Computed values

## thermal ALD of Rh on Rh(111) from Rh(EtCp)(cod), then O2, then CH3OH, doses: 10 Pa for 2 s then 100 Pa for 10 s then 100 Pa for 10 s, with 5 s purges, cod: 1,5-cyclooctadiene
a mean-field microkinetic model on r²SCAN+rVV10//rev-vdW-DF2 (worse than guessing on published processes) results
remark: this model missed its lab check; the model has no sink for the precursor's carbon, so any that stays limits growth; the slab's lower magnetic state isn't used
onset temperature of the ALD window in a scan from 50 to 400 °C: 225 °C

## orthorhombic TiSi [Pnma, no. 62], O at a vacancy trap on the Si sublattice
RPBE on rescaled r²SCAN geometries results
remark: not checked against measurements
base-10 logarithm of the number of vacancies per host atom needed to bind half of the oxygen atoms at 100 °C: -40.2
base-10 logarithm of the number of vacancies per host atom needed to bind half of the oxygen atoms at 400 °C: -22.4
base-10 logarithm of the number of vacancies per host atom needed to bind half of the oxygen atoms at 800 °C: -14.1

## isolated Pt adatom on Cu(100)
r²SCAN+rVV10 results
remark: this method missed its lab check on metal adatoms
ΔE_ads from the free atom (negative = exothermic): -5.408 eV

## halite-type Al0.75Sc0.25N with indium replacing 16.7% of the host cations, σ = 0, single SQS configuration, Al28Sc12In8N48
r²SCAN+rVV10 results
remark: this method missed its lab check
energy relative to the wurtzite phase: 236.8 meV per formula unit

## AlH2(a) → AlH(a) + H(a) on the Pt(111) facet
harmonic transition-state theory on optB88-vdW//rev-vdW-DF2 results
remark: the same calculation in rev-vdW-DF2 missed its lab check on barriers
300 °C reverse rate constant per site at unit coverages, log10(k/s⁻¹): 8.1

## a-Si3N4 surface bearing 4.3 NH2 groups and 4.3 NH groups per nm², bis(ethylcyclopentadienyl)ruthenium adsorbed on a full inhibitor layer of HCOOH (bound by HCOOH + NH2* → CHO2* + NH3; 4.3 per nm²), less one molecule per cell,, simulation cell cross-section 1.16 nm²
optB88-vdW//r²SCAN+rVV10 results
remark: not checked against measurements; crowded by its periodic images; one patch of a glass that a learned potential made; the slab has a lower form
molecular E_ads, negative for exothermic adsorption: -1.27 eV

## F_O in amorphous In-Ga-Zn-O (In:Ga:Zn = 2:1:1), O site with initial bond lengths O–Ga 1.86 and 1.88 Å, O–Zn 2.10 Å, O–In 2.14 Å, Fermi level at the CBM, chemical potentials from ½F2 and ½O2
HSE06 results
remark: a learned potential made the glass; not checked against measurements; one site in one model
formation energy in charge state +1: -0.08 eV

## an N dangling bond (backed by three Ga) near the interface of Si3N4 on GaN(1-100), 1.0 Å into the GaN from interface 2, total charge 0, reaction: N• + H2 → N-H + H
RPBE results
remark: one path at one site in one model; the start was held apart, and is no minimum; not checked against measurements
ΔEIS vs. DB⁰ + H2(g): 1.40 eV

## V_O near the a-Al2O3/a-InGaZnO4 interface, z = 0.2 Å into a-InGaZnO4 (z = 0 at interface 1), bonding neighbors: 1 Al, 1 Ga, 1 Zn
HSE06 results
remark: one site in one model
net spin magnetic moment in charge state 0: 0.00 μB
minimum Ga-Zn distance across the vacancy (q = 0): 2.45 Å

## Ce-doped monoclinic ZrO2 (P21/c) with 12.5% of cation sites substituted, Zr28Ce4O64 SQS supercell, one configuration, matched to the polar phase's (001) plane at 0% biaxial strain, own lowest-energy orientation
PBEsol results
remark: not checked against measurements
mean strain-clamped static permittivity, electronic plus ionic: 22.3
zero-frequency out-of-plane permittivity, strain-clamped, with the long axis along the film normal and an in-plane twofold axis: 18.9
mean electronic dielectric constant: 5.60
smallest principal component of the clamped static dielectric tensor: 18.7
middle principal static relative permittivity at fixed strain: 23.5
largest principal static εr at constant strain: 24.7

## wurtzite AlN with Li on 16.7% of the cation sites and Ta on 16.7% of the cation sites, stress-free, one quasi-random Al32Li8Ta8N48 cell, single domain
r²SCAN+rVV10 results
remark: not checked against measurements
stiffness coefficient C11: 285 GPa
stiffness coefficient C12: 138 GPa
stiffness coefficient C13: 112 GPa
stiffness coefficient C33: 169 GPa
stiffness coefficient C44: 103 GPa

## pristine W(110) compared with an amorphous Si3N4 surface carrying 4.3 NH2 and 4.3 NH groups per nm², initial uptake of Si2Cl6 after the inhibitor (dimethylamino)trimethylsilane (100 Pa; a full layer wherever it stays), 10 Pa precursor partial pressure
transition-state theory on r²SCAN+rVV10 (no better than guessing on published processes) results
remark: this method missed its lab check on sticking probabilities; first steps on ideal surfaces, not a film's selectivity; one patch of a glass that a learned potential made; the slab has a lower form; this approach missed its lab check on selectivity; uptake on W(110) is rough
log10 of the relative uptake rate on W(110) versus Si3N4 at 250 °C: -9.0
log10 of the relative uptake rate on W(110) versus Si3N4 at 400 °C: -6.6
log10 of the relative uptake rate on W(110) versus Si3N4 at 550 °C: -5.1